DFT results

With MS-B86bl, we obtain for MgCdO2 (space group Pmmn) a directionally averaged hole effective mass (harmonic mean) of 1.265 m₀.